{"compound": "initially unpassivated iridium (111) surface with nitrogen adsorbed to an areal density of 15.7 atoms/nm²", "system": "cell area 0.76 nm²", "method": "r²SCAN+rVV10", "remark": "a rebuilt layer, which a real surface needn't reach; from a provisional projection", "average ICOHP of the N-Ir bonds for added N coordinated to 3 Ir [eV]": -5.16, "avg. N-Ir bond order from ICOBI, added N on 3 Ir": 0.71}